1. Li4TeO5 (I4/m): r2SCAN formation enthalpy -1.89 eV atom⁻¹